DFT results

crystal, system, theory, remark, energy of the corresponding bulk at the same strain with respect to unstrained monoclinic (P21/c) bulk [meV per cation]
a free-standing (101) film of 8 cation layers cut from polar orthorhombic (Pca21) ZrO2, "polar axis c, at -1.5% biaxial strain, bare", HSE06 on r²SCAN+rVV10 geometries, not checked against measurements, 78.8